* InAuPdHf (F-43m), (211) surface: DFT-r2SCAN γ_surf 1.5 J/m^2
* Ga3Te2S (Cm), (001) surface: r²SCAN+rVV10 γ_surf 0.1 J/m^2
* Y2Hf2Pb2C3 (P-3m1), (0001) surface: DFT-r2SCAN γ_surf 0.4 J/m^2
* AlLiSiTe2Se2 (C2), (110) surface: r²SCAN+rVV10 (remark: may be polar) γ_surf 0.6 J/m^2
* Sr4La5In5Ta2O24 (P-1), (01-1) surface: DFT-r2SCAN γ_surf 1.1 J/m^2
* Cu6Si (R-3m), (10-11) surface: DFT-r2SCAN γ_surf 1.6 J/m^2
* CoRe3 (P63/mmc), (20-21) surface: DFT-r2SCAN γ_surf 3.5 J/m^2
* ReTa4N3 (Amm2), (101) surface: DFT-r2SCAN γ_surf 2.8 J/m^2
* Ir2B (P63/mmc), (0001) surface: DFT-r2SCAN γ_surf 2.1 J/m^2
* κ-Ga2O3, (011) surface: DFT-r2SCAN (remark: may be polar) γ_surf 1.1 J/m^2
* high quartz (SiO2), (11-20) surface: DFT-r2SCAN γ_surf 1.0 J/m^2; vs expt.: SiO2 (quartz, P3121): surface energy = 0.76 J/m² (single crystal, (11-20) face, 298 K, double cantilever cleavage)
* Sr12Ge3SiO8 (I23), (110) surface: DFT-r2SCAN (remark: may be polar) γ_surf 0.7 J/m^2